DFT results

Crystal & System & Theory & Remark & Result \\
\hline
gaseous TiCl3(NHMe) & name: trichloro(methylamido)titanium & ωB97M-V//ωB97X-D3(BJ) & - & N 2p weight in the hole orbital created by vertical ionization 62 %; Cl 3p weight in the hole orbital created by vertical ionization 15 %; Ti 3d weight in the hole orbital created by vertical ionization 10 %; H 1s weight in the hole orbital created by vertical ionization 8 %; RMS radius of the vertically ionized orbital 1.7 Å \\
gaseous ZnCl(NiPr2) & name: chloro(diisopropylamido)zinc & ωB97M-V//ωB97X-D3(BJ) & - & N 2p weight in the hole orbital created by vertical ionization 75 %; C 2p weight in the hole orbital created by vertical ionization 9 %; H 1s weight in the hole orbital created by vertical ionization 9 %; RMS radius of the vertically ionized orbital 1.6 Å \\
gaseous TaF5(NMe3) & name: pentafluoro(trimethylamine)tantalum & ωB97M-V//ωB97X-D3(BJ) & - & N 2p weight in the hole orbital created by vertical ionization 52 %; H 1s weight in the hole orbital created by vertical ionization 20 %; C 2p weight in the hole orbital created by vertical ionization 12 %; F 2p weight in the hole orbital created by vertical ionization 6 %; RMS radius of the vertically ionized orbital 1.8 Å \\
gaseous NHiPr & name: isopropylaminyl radical & ωB97M-V//ωB97X-D3(BJ) & spin-contaminated & N 2p weight in the hole orbital created by vertical ionization 78 %; H 1s weight in the hole orbital created by vertical ionization 12 %; C 2p weight in the hole orbital created by vertical ionization 8 %; RMS radius of the vertically ionized orbital 1.3 Å \\
gaseous Si(NMe2)3(OH) & name: tris(dimethylamino)(hydroxy)silane & ωB97M-V//ωB97X-D3(BJ) & - & N 2p weight in the hole orbital created by vertical ionization 74 %; H 1s weight in the hole orbital created by vertical ionization 18 %; RMS radius of the vertically ionized orbital 2.2 Å \\
gaseous BCl2(NH2) & name: aminodichloroborane & ωB97M-V//ωB97X-D3(BJ) & - & N 2p weight in the hole orbital created by vertical ionization 65 %; Cl 3p weight in the hole orbital created by vertical ionization 33 %; RMS radius of the vertically ionized orbital 1.7 Å \\
gaseous As(NCO)3 & name: tris(isocyanato)arsine & ωB97M-V//ωB97X-D3(BJ) & - & N 2p weight in the hole orbital created by vertical ionization 40 %; As 4p weight in the hole orbital created by vertical ionization 22 %; O 2p weight in the hole orbital created by vertical ionization 17 %; As 4s weight in the hole orbital created by vertical ionization 14 %; RMS radius of the vertically ionized orbital 2.2 Å \\
gaseous GaCl2(NSi2H6) & name: dichloro(disilylamido)gallium & ωB97M-V//ωB97X-D3(BJ) & - & N 2p weight in the hole orbital created by vertical ionization 64 %; H 1s weight in the hole orbital created by vertical ionization 26 %; RMS radius of the vertically ionized orbital 1.9 Å \\
gaseous GaMe2(NEt2) & name: (diethylamido)dimethylgallium & ωB97M-V//ωB97X-D3(BJ) & - & N 2p weight in the hole orbital created by vertical ionization 71 %; C 2p weight in the hole orbital created by vertical ionization 11 %; H 1s weight in the hole orbital created by vertical ionization 8 %; Ga 4p weight in the hole orbital created by vertical ionization 6 %; RMS radius of the vertically ionized orbital 1.6 Å \\
gaseous HfBr(NMe2)3 & name: bromotris(dimethylamido)hafnium & ωB97M-V//ωB97X-D3(BJ) & - & N 2p weight in the hole orbital created by vertical ionization 66 %; H 1s weight in the hole orbital created by vertical ionization 17 %; Hf 5d weight in the hole orbital created by vertical ionization 8 %; RMS radius of the vertically ionized orbital 1.6 Å \\
gaseous Ti(NH2)4 & name: tetraamidotitanium & ωB97M-V//ωB97X-D3(BJ) & - & N 2p weight in the hole orbital created by vertical ionization 93 %; Ti 3d weight in the hole orbital created by vertical ionization 6 %; RMS radius of the vertically ionized orbital 1.9 Å \\
gaseous HfI(NMe2)3 & name: tris(dimethylamido)iodohafnium & ωB97M-V//ωB97X-D3(BJ) & - & N 2p weight in the hole orbital created by vertical ionization 65 %; H 1s weight in the hole orbital created by vertical ionization 16 %; Hf 5d weight in the hole orbital created by vertical ionization 8 %; I 5p weight in the hole orbital created by vertical ionization 6 %; RMS radius of the vertically ionized orbital 1.8 Å \\
gaseous AsH2(NH2) & name: aminoarsine & ωB97M-V//ωB97X-D3(BJ) & - & N 2p weight in the hole orbital created by vertical ionization 66 %; As 4p weight in the hole orbital created by vertical ionization 18 %; H 1s weight in the hole orbital created by vertical ionization 10 %; RMS radius of the vertically ionized orbital 1.6 Å \\
gaseous PH2(NHtBu) & name: (tert-butylamino)phosphine & ωB97M-V//ωB97X-D3(BJ) & - & N 2p weight in the hole orbital created by vertical ionization 70 %; H 1s weight in the hole orbital created by vertical ionization 13 %; C 2p weight in the hole orbital created by vertical ionization 12 %; RMS radius of the vertically ionized orbital 1.6 Å \\
gaseous InCl2(NiPr2) & name: dichloro(diisopropylamido)indium & ωB97M-V//ωB97X-D3(BJ) & - & N 2p weight in the hole orbital created by vertical ionization 72 %; C 2p weight in the hole orbital created by vertical ionization 12 %; H 1s weight in the hole orbital created by vertical ionization 4 %; RMS radius of the vertically ionized orbital 1.6 Å \\
gaseous AlMe2(NH2) & name: amidodimethylaluminium & ωB97M-V//ωB97X-D3(BJ) & - & N 2p weight in the hole orbital created by vertical ionization 81 %; C 2p weight in the hole orbital created by vertical ionization 9 %; Al 3p weight in the hole orbital created by vertical ionization 7 %; RMS radius of the vertically ionized orbital 1.5 Å \\
gaseous ZnMe(NSi2H6) & name: (disilylamido)(methyl)zinc & ωB97M-V//ωB97X-D3(BJ) & - & N 2p weight in the hole orbital created by vertical ionization 70 %; H 1s weight in the hole orbital created by vertical ionization 26 %; RMS radius of the vertically ionized orbital 1.7 Å \\
gaseous GaCl2(NH2) & name: amidodichlorogallium & ωB97M-V//ωB97X-D3(BJ) & - & N 2p weight in the hole orbital created by vertical ionization 88 %; Cl 3p weight in the hole orbital created by vertical ionization 7 %; RMS radius of the vertically ionized orbital 1.4 Å \\
gaseous SiF2(NH2)2 & name: diaminodifluorosilane & ωB97M-V//ωB97X-D3(BJ) & - & N 2p weight in the hole orbital created by vertical ionization 94 %; RMS radius of the vertically ionized orbital 1.7 Å \\
gaseous AlMe2(NMe2) & name: (dimethylamido)dimethylaluminium & ωB97M-V//ωB97X-D3(BJ) & - & N 2p weight in the hole orbital created by vertical ionization 71 %; H 1s weight in the hole orbital created by vertical ionization 19 %; Al 3p weight in the hole orbital created by vertical ionization 5 %; RMS radius of the vertically ionized orbital 1.5 Å \\
gaseous SnH3(NEt2) & name: (diethylamido)trihydridotin & ωB97M-V//ωB97X-D3(BJ) & - & N 2p weight in the hole orbital created by vertical ionization 71 %; H 1s weight in the hole orbital created by vertical ionization 16 %; C 2p weight in the hole orbital created by vertical ionization 8 %; RMS radius of the vertically ionized orbital 1.6 Å \\
gaseous SiF3(NEt2) & name: (diethylamino)trifluorosilane & ωB97M-V//ωB97X-D3(BJ) & - & N 2p weight in the hole orbital created by vertical ionization 68 %; C 2p weight in the hole orbital created by vertical ionization 14 %; H 1s weight in the hole orbital created by vertical ionization 8 %; RMS radius of the vertically ionized orbital 1.6 Å \\
gaseous HNiPr2 & name: diisopropylamine & ωB97M-V//ωB97X-D3(BJ) & - & N 2p weight in the hole orbital created by vertical ionization 70 %; C 2p weight in the hole orbital created by vertical ionization 12 %; H 1s weight in the hole orbital created by vertical ionization 11 %; N 2s weight in the hole orbital created by vertical ionization 4 %; RMS radius of the vertically ionized orbital 1.5 Å \\
gaseous BH2(NMe2) & name: (dimethylamino)borane & ωB97M-V//ωB97X-D3(BJ) & - & N 2p weight in the hole orbital created by vertical ionization 60 %; H 1s weight in the hole orbital created by vertical ionization 18 %; B 2p weight in the hole orbital created by vertical ionization 14 %; C 2p weight in the hole orbital created by vertical ionization 6 %; RMS radius of the vertically ionized orbital 1.5 Å \\